Computed values

Al₂GeSe (110) surface (No. 122); RPBE; adsorption energy of H2O by RPBE: -0.77 eV